DFT results

monoclinic Zr2CoRuSi2 (C2/m) / PBEsol (remark: doubtful: it relaxed to a cell whose proportions differ from the given one's by over 8%) / volume per atom: 15.1 Å³/atom
orthorhombic Ca2Hf3ZrIr4 (C222) / SevenNet-0 (machine-learned potential) / volume per atom: 22.3 Å³/atom